[r2SCAN] NaO4PrTi (space group P4/nmm, No. 129): highest phonon frequency = 916 cm-1, highest longitudinal phonon frequency at gamma = 916 cm-1, mean phonon frequency = 319 cm-1, Debye temperature of the mean phonon frequency = 612 K, widest phonon gap = 32 cm-1, zero point energy = 59.3 meV/atom